LiRhIn2 (Fm-3m) / PBE / density of states within about 0.2 eV of the Fermi level 0.385 states/eV per atom / mean Fermi velocity 8.761 10⁵ m/s / shear modulus (Hill average) 37.20 GPa / Young's modulus (Hill average) 98.05 GPa / elastic constant C11 112.2 GPa / elastic constant C12 78.63 GPa
intermetallic MnCoPtNi (Pmmm, #47) / PBEsol (remark: doubtful) / density of states within about 0.2 eV of the Fermi level 1.116 states/eV per atom / mean Fermi velocity 2.549 10⁵ m/s / spin polarisation near the Fermi level 32.87 %
intermetallic IrCu (P1̄, #2) / BLYP / density of states within about 0.2 eV of the Fermi level 1.233 states/eV per atom
intermetallic CoCuAl₂ (P4/mmm, #123), uniaxial strain ε = -1.5% along [001] / PBE / density of states within about 0.2 eV of the Fermi level 0.371 states/eV per atom / mean Fermi velocity 5.803 10⁵ m/s / spin polarisation near the Fermi level -0.23 % / largest spin moment on one atom 0.517 μB / energy relative to the unstrained cell 0.683 meV/atom / uniaxial stress, positive in tension -1.062 GPa
platinum palladium nickel silicide (PtPdNi₂Si₄) (Pm, #6), ε_biax = +1.6% in the (001) plane / LDA / density of states within about 0.2 eV of the Fermi level 0.249 states/eV per atom / energy relative to the unstrained cell 6.195 meV/atom / mean in-plane stress, positive in tension 4.455 GPa
rocksalt NbC (Fm3̄m, #225) / PBE / density of states within about 0.2 eV of the Fermi level 0.372 states/eV per atom / mean Fermi velocity 8.016 10⁵ m/s / Young's modulus (Hill average) 510.5 GPa / elastic constant C12 120.0 GPa / elastic constant C44 175.5 GPa; vs experiment: Young's modulus 580 GPa, C12 200 GPa (rock salt, single crystal), C44 150 GPa (rock salt, single crystal)
zirconium titanium silicide (ZrTi₃Si₄) (Pm, #6) / PBE / density of states within about 0.2 eV of the Fermi level 0.313 states/eV per atom
Ti2GaAl (P4/mmm), +2.25% biaxial strain in the (001) plane, other dimensions held / PBEsol / density of states within about 0.2 eV of the Fermi level 0.835 states/eV per atom / energy relative to the unstrained cell 12.74 meV/atom / mean in-plane stress, positive in tension 5.727 GPa
Zr₂SiGe (Immm, #71) / r2SCAN / density of states within about 0.2 eV of the Fermi level 0.360 states/eV per atom / mean Fermi velocity 4.716 10⁵ m/s
niobium telluride (NbTe₂), two-dimensional structure / PBE / density of states within about 0.2 eV of the Fermi level 1.137 states/eV per atom
intermetallic Fe₆PdNi (P4/mmm, #123), ε_biax = -1.5% in the (001) plane / r2SCAN / density of states within about 0.2 eV of the Fermi level 0.697 states/eV per atom / spin polarisation near the Fermi level -63.86 % / largest spin moment on one atom 2.961 μB
zirconium iron telluride (Zr₆FeTe₂) (P6̄2m, #189), ε_biax = +3% in the (0001) plane / vdW-DF-C09 / density of states within about 0.2 eV of the Fermi level 0.733 states/eV per atom
Ru4HfNbSi4 (P4/mmm) / r2SCAN / density of states within about 0.2 eV of the Fermi level 0.549 states/eV per atom
intermetallic TiW₄ (R3̄m, #166) / PBE / density of states within about 0.2 eV of the Fermi level 0.465 states/eV per atom
Ti4C3N (Pm-3m), +1.6% biaxial strain in the (001) plane / WC / density of states within about 0.2 eV of the Fermi level 0.228 states/eV per atom
AuAlI4 (R-3m) / LDA / density of states within about 0.2 eV of the Fermi level 0.804 states/eV per atom